Calculated properties

| Compound | Space group | Case | Functional | Remark | Result |
|---|---|---|---|---|---|
| orthorhombic WMoSi4 | Cmme | (110) surface plane, d_slab = 7.8 Å | DFT-PBEsol | - | surface energy per unit area 2.80 J m⁻² |
| hexagonal delafossite CuScO2 | - | (11-20) surface plane, d_slab = 8.1 Å | PET-OMAD-S (machine-learned potential) | - | surface energy per unit area 1.11 J m⁻² |
| anatase-type SnO2 | - | oxygen-site arsenic (AsO), 1 out of 20 | DFT (r2SCAN) | - | total spin magnetic moment of the cell 1 μ_B; maximum atom-resolved spin moment 0.424 μ_B |
| Pb2Sn2SO3 | - | 2D sheet | HSE06@PBE | - | ionization potential 5.11 eV |
| tetragonal Mn2ZnAl | P4/mmm | (110) surface plane, d_slab = 3.9 Å | DFT-PBEsol | - | work function 4.12 eV |
| BaHfO2 | R3m | (11-20) surface, 3.7 Å film | DFT-PBEsol | - | surface energy per unit area 0.21 J m⁻² |
| AlAs | - | (110) surface plane, d_slab = 10.1 Å | DFT-PBEsol | doubtful: it includes the strain energy of another functional's geometry | surface energy per unit area 0.81 J m⁻² |
| tetragonal Sr2HfZrO6 | I4/m | (100) surface plane, d_slab = 8.6 Å | hybrid DFT (HSE06) | - | ionization potential 6.84 eV |
| trigonal InGa3B2P6 | P3m1 | neutral phosphorus vacancy (VP) (site 1 of 6), 36-site supercell | DFT (r2SCAN) | - | total spin magnetic moment of the cell 1 μ_B; maximum atom-resolved spin moment 0.117 μ_B |
| cubic Al3BP4 | P-43m | - | SevenNet-l3i5 (machine-learned potential) | - | bulk modulus K 108 GPa |
| monoclinic Ge3Si3N8 | Cc | germanium-site boron (BGe) (site 1 of 3), 1 out of 6 | DFT-PBE | - | lattice parameter a 7.947 Å; cell parameter along the b axis 13.81 Å; unit-cell edge length c 5.727 Å; average distance from the impurity site to the 4 nearest atoms 1.631 Å; per-atom volume change ΔV/V0 -4.185 % |
| Sn3Ge3Si4 | Cm | neutral Sn-on-Ge antisite (next to 1 Si and 3 Sn), 30-atom cell | DFT-PBEsol | - | mean outward displacement of first-shell atoms from the defect site 0.134 Å; maximum displacement of a host atom from its unrelaxed position 0.168 Å |
| tetragonal ZrGeTe | P4/nmm | (100) surface plane, d_slab = 15.5 Å | DFT (LDA) | doubtful: it includes the strain energy of another functional's geometry | surface energy per unit area 1.46 J m⁻² |
| Fe2As | P4/nmm | - | DFT (r2SCAN) | - | magnetization M 1.63 μB per atom |
| B11 ZrAg | P4/nmm | (100) surface plane, d_slab = 6.9 Å | DFT-PBEsol | - | surface energy per unit area 1.85 J m⁻² |
| α-MnTe | P63/mmc | neutral Te interstitial, 36-atom cell | DFT-PBEsol | - | density of states within about 0.4 eV of the Fermi energy 0.305 states/eV per atom; spin polarization around the Fermi energy -1.60 %; total spin magnetic moment of the cell 0.116 μ_B; maximum atom-resolved spin moment 4.061 μ_B |
| MnPt3 | - | (111) slab, thickness ~9 Å, Ta replacing the outermost Mn atoms | DFT-PBEsol | - | magnetization M 0.55 μB per atom |
| tetragonal AlBP2 | P-4m2 | - | AM05 | - | mean atomic volume 15.9 Å^3/atom |
| ilmenite NaSbO3 | R-3 | (10-11) surface plane, d_slab = 13.5 Å | DFT (r2SCAN) | - | electron affinity (EA) 4.38 eV |
| tetragonal Zn5S2Se2Te | I-4m2 | (100) surface plane, d_slab = 6.1 Å | DFT-PBE | - | ⟨dNN⟩ 2.400 Å; slab thickness d between the centres of the outermost atoms 4.725 Å; closest atom–atom distance 2.318 Å |
| orthorhombic Ga3AsSb2 | Imm2 | (010) surface plane, d_slab = 6.3 Å | DFT-PBE | - | electron affinity (EA) 4.65 eV |
| ferroelectric LiTaO3 | R3c | (11-20) surface plane, d_slab = 7.7 Å | DFT-PBEsol | - | ⟨dNN⟩ 1.904 Å; slab thickness d between the centres of the outermost atoms 7.613 Å; closest atom–atom distance 1.794 Å |
| monoclinic Sb8Te3Se3 | C2/m | - | DFT-PBE | - | mean atomic volume 31.2 Å^3/atom |
| monoclinic Al3In2As3Sb2 | Cm | - | LAK | doubtful: it includes the strain energy of another functional's geometry | E_f -0.38 eV per atom |
| KNO3-III | - | (11-20) surface plane, d_slab = 8.3 Å | PBE0@PBE | - | ionization potential 7.95 eV |
| Fe3Co2 | I4/mmm | (001) surface, 14.1 Å film | DFT-PBEsol | - | work function 4.05 eV |
| InAlO3 | R3c | (11-20) surface, 5.2 Å film | DFT-PBE | - | electron affinity (EA) 4.84 eV |
| SiGe | Pnma | (100) surface, 13.1 Å film, hydrogen-capped | DFT (r2SCAN) | - | ionization potential 4.51 eV |
| HfZr3Sn4Se16 | - | 2D sheet | DFT-PBE | - | density of states within about 0.4 eV of the Fermi energy 0.213 states/eV per atom |
| monoclinic Mo2SeS3 | Cm | 2D sheet, 2-layer | PBE+D3(BJ) | - | cleavage energy 0.54 J m⁻² |
| InAuSb2 | P3m1 | (11-20) surface, 6.4 Å film | DFT-PBEsol | - | calculated lowest direct bandgap 0.252 eV |
| B2 NiAl | Pm-3m | (110) surface, 6.1 Å film | PW91 | - | density of states within about 0.2 eV of the Fermi energy 0.477 states/eV per atom |